We ran DFT-PBEsol on the neutral H interstitial (H_{i}) in Ti7HfSi8 (Pm) (32-atom simulation cell, with respect to the elemental phases) (remark: doubtful: it includes the strain energy of another functional's geometry) and found that its formation enthalpy is 0.0 eV.

When a neutral Nb vacancy (V_{Nb}) in Nb2TaN3 (P-6m2) (24-atom simulation cell, with respect to the elemental phases) is calculated with MACE-MPA-0 (machine-learned potential), the formation enthalpy is 2.5 eV.

We ran PET-OMat-S (machine-learned potential) on neutral antisite Co on the Fe sublattice (Co_{Fe}) in NiCoFe (I4mm) (27-atom simulation cell, with respect to the elemental phases) and found that its formation enthalpy is 0.0 eV.

When a neutral Se vacancy (V_{Se}) in Hg2Zn2S3Se (Pmm2) (32-atom simulation cell, with respect to the elemental phases) is calculated with DFT (LDA) (remark: doubtful: it includes the strain energy of another functional's geometry), the formation enthalpy is 2.3 eV.

We ran SCAN on neutral antisite Te on the In sublattice (Te_{In}) in GaIn2Te3 (P-3m1) (24-atom simulation cell, with respect to the elemental phases) (remark: doubtful: it includes the strain energy of another functional's geometry) and found that its formation enthalpy is 1.0 eV.

When a neutral Ti vacancy (V_{Ti}) (site 1 of 3) in Ti5W2HfC8 (C2/m) (32-atom simulation cell, with respect to the elemental phases) is calculated with PET-OMat-S (machine-learned potential), the formation enthalpy is 6.4 eV.

When a neutral S vacancy (site 2 of 4) in AgCu3As4S4 (Pm) (24-atom cell, from the pure elements) is calculated with PET-OMAD-S (machine-learned potential), the formation enthalpy is 2.0 eV.

When a neutral Te vacancy in WSTe (P-3m1) (under -2.25% of biaxial strain in the (0001) plane (on the ordered crystal's own axes), 24-atom cell, from the pure elements) is calculated with PBE+D3(BJ), the formation enthalpy is 1.7 eV.

We ran DFT-r2SCAN on a neutral Cs vacancy (V_{Cs}) in HfCs2F6 (P-3) (27-atom simulation cell, with respect to the elemental phases) (remark: doubtful: it includes the strain energy of another functional's geometry) and found that its formation enthalpy is 8.0 eV.

When a neutral Al vacancy (V_{Al}) in AlZr2N MAX phase (32-atom simulation cell, with respect to the elemental phases) is calculated with MACE-MPA-0 (machine-learned potential), the formation enthalpy is 2.2 eV.

When a neutral Ag vacancy in AgAl (P-6m2) (36-atom cell, Al-rich) is calculated with DFT-PBEsol, the formation enthalpy is 0.3 eV.

When a neutral Sb vacancy (V_{Sb}) (next to 3 Se and 3 Te) in GeSb2Se2Te2 (R3m) (28-atom simulation cell, with respect to the elemental phases) is calculated with DFT (LDA) (remark: doubtful: it includes the strain energy of another functional's geometry), the formation enthalpy is 1.7 eV.

We ran DFT-r2SCAN on a neutral Zr vacancy in rock-salt ZrN (Fm-3m) (32-atom cell, N-rich) and found that its formation enthalpy is -1.1 eV.

When a neutral W vacancy (V_{W}) in MoW2Si6 (C222) (36-atom simulation cell, with respect to the elemental phases) is calculated with DFT-PBE, the formation enthalpy is 2.2 eV.

When a neutral N vacancy (V_{N}) (site 3 of 4) in GaIn3N4 (P3m1) (32-atom simulation cell, with respect to the elemental phases) is calculated with LAK (remark: doubtful: it includes the strain energy of another functional's geometry), the formation enthalpy is 2.7 eV.

We ran DFT-r2SCAN on a neutral O vacancy in Cu2O (Pn-3m) (24-atom cell, O-rich) and found that its formation enthalpy is 2.6 eV.

We ran WC on a neutral Au vacancy (V_{Au}) in auricupride (Cu3Au) (in the copper-rich limit, using a cell of 32 atoms) (remark: doubtful: it includes the strain energy of another functional's geometry) and found that its formation enthalpy is 1.9 eV.

When a neutral Ni vacancy (V_{Ni}) in C16 NiZr2 (in the nickel-rich limit, using a cell of 24 atoms) is calculated with DFT-r2SCAN (remark: doubtful: it includes the strain energy of another functional's geometry), the formation enthalpy is 2.0 eV.

When a neutral N interstitial in TiAl (P-6m2) (36-atom cell, Ti-rich) is calculated with PW91 (remark: doubtful: it includes the strain energy of another functional's geometry), the formation enthalpy is -1.8 eV.

We ran DFT-PBEsol on a neutral O vacancy (V_{O}) (site 3 of 4) in ZrSi3O8 (P3) (36-atom simulation cell, with respect to the elemental phases) and found that its formation enthalpy is 5.3 eV.

When neutral interstitial C (C_{i}) in SnSi7C8 (Pm) (32-atom simulation cell, with respect to the elemental phases) is calculated with SCAN (remark: doubtful: it includes the strain energy of another functional's geometry), the formation enthalpy is 4.9 eV.

We ran PBE+D3(BJ) on a neutral Sb interstitial in B3P2Sb (P3m1) (24-atom cell, from the pure elements) (remark: doubtful: it includes the strain energy of another functional's geometry) and found that its formation enthalpy is 7.1 eV.

We ran DFT-PBEsol on neutral antisite Te on the Ga sublattice (Te_{Ga}) in a sheet of GaTe (in the tellurium-rich limit, using a cell of 36 atoms) and found that its formation enthalpy is 1.5 eV.

We ran PBE+D3(BJ) on a neutral Al vacancy in GaAlN2 (Pmc21) (32-atom cell, from the pure elements) (remark: doubtful: it includes the strain energy of another functional's geometry) and found that its formation enthalpy is 9.4 eV.